[HSE06//r²SCAN+rVV10] α-quartz SiO2(0001) with 9.7 F per nm², after adsorbing 5.6 HF per nm², reaction HF(g) → HF(surface, split or whole), 1.44 nm² cell (remark: not checked against measurements; a rebuilt layer, which a real surface needn't reach): ΔE_r averaged over coverage from 0 to this value = -0.47 eV, coverage-averaged reaction energy, 4.2 nm⁻² → this coverage = -0.50 eV
[r²SCAN+rVV10] initially bare Ag(111), after adsorbing 1.2 N per nm², reaction N(g) → N(surface), 0.86 nm² cell (remark: this method missed its lab check): ΔE_r averaged over coverage from 0 to this value = -1.91 eV
[RPBE//r²SCAN+rVV10] initially bare Mo(211), after adsorbing 2.1 S per nm², reaction 1/2 S2(g) → S(surface), 0.97 nm² cell (remark: r2SCAN+rVV10 missed its lab check; r2SCAN+rVV10's magnetism here may be an artefact): ΔE_r averaged over coverage from 0 to this value = -3.07 eV, coverage-averaged reaction energy, 1.0 nm⁻² → this coverage = -3.13 eV
[rev-vdW-DF2//r²SCAN+rVV10] initially clean Ru(10-10) after adsorption of 2.2 Cl atoms per nm², reaction 1/2 Cl2(g) → Cl(surface), 0.92 nm² cell (remark: r2SCAN+rVV10 missed its lab check; its electronic state is in doubt; r2SCAN+rVV10's magnetism here may be an artefact): ΔE_r averaged over coverage from 0 to this value = -2.63 eV, coverage-averaged reaction energy, 1.1 nm⁻² → this coverage = -2.64 eV